DFT results

| crystal | case | functional | remark | result |
|---|---|---|---|---|
| a-InGaZnO (In:Ga:Zn = 10:1:1) | 60 In atoms, pristine structure from quench run 6 | r2SCAN | not checked against measurements; a learned potential made the glass | mean initial-state In 1s binding-energy shift (of the 25 bonded to 5 O, relative to the mean of all) 0.10 eV; mean initial-state In 1s binding-energy shift (of the 32 bonded to 6 O, relative to the mean of all) -0.12 eV |
| a-InGaZnO (In:Ga:Zn = 3:1:1) | 42 In atoms, pristine structure from quench run 6 | r2SCAN | not checked against measurements; a learned potential made the glass | mean initial-state In 1s binding-energy shift (of the 18 bonded to 5 O, relative to the mean of all) 0.12 eV; mean initial-state In 1s binding-energy shift (of the 23 bonded to 6 O, relative to the mean of all) -0.09 eV |